Calculated properties

| Crystal | Space group | Theory | Result |
|---|---|---|---|
| C13H11BrF3NO4 | P-1, no. 2 | r²SCAN+rVV10 | distance to the convex hull 291 meV per atom; cohesive energy (E_coh) 4.89 eV atom⁻¹; density ρ 1.84 g/cm^3 |
| RuScZr | Cmcm, no. 63 | r²SCAN | Sc 3d projected DOS at the Fermi level (states/eV per Sc atom) 0.51; Zr 4d projected DOS at the Fermi level (states/eV per Zr atom) 0.82; Ru 4d projected DOS at the Fermi level (states/eV per Ru atom) 0.27 |